Calculated properties

IrSbAs (100) [P2_1/c], 11.6 Å film by PBEsol => ionization potential 4.8 eV
LiLuTe2 [P-3m1] by r2SCAN => cell parameter a 4.247 angstrom, lattice constant c 7.106 angstrom
BaGeOsO6 [P312], (11-20) surface, 10.3 Å film by vdW-DF3-opt1 (remark: doubtful: it includes the strain energy of another functional's geometry) => surface formation energy 0.6 J/m2
Ag5Cu2 (11-20) [R-3m], 7.0 Å film by LDA (remark: doubtful) => N(E) within ~0.2 eV of EF 0.334 states/eV per atom
Pb6S2SeTe3 [C2/m], neutral sulfur vacancy defect (Vac(S)), 36-atom cell, from the pure elements by r2SCAN => formation energy E_f 2.5 eV
LaAlNb2O8 [P2] by HSE12 => theoretical E_gap 5.2 eV
calcite (CaCO3), substitutional phosphorus impurity at the oxygen site (P(O)), 1 in 24 by vdW-DF-C09 => theoretical widest DOS gap near the Fermi level EF 2.606 eV, theoretical gap between the highest occupied and lowest unoccupied levels 0.853 eV
Pd6InBi2 [P-62m] by r2SCAN => formation energy from the elements -0.3 eV per atom